Computed values

Formula  Case  Theory  Remark  Mixing enthalpy ΔH_mix with respect to Sc₂Sb₂Se₃Te₃ and Sc₂Sb₂S₃Te₃ in the same 2D structure [meV atom⁻¹]
ordered ScSbSe₀.₅STe₁.₅  two-dimensional crystal  r2SCAN meta-GGA  doubtful: it includes the strain energy of another functional's geometry  -8.717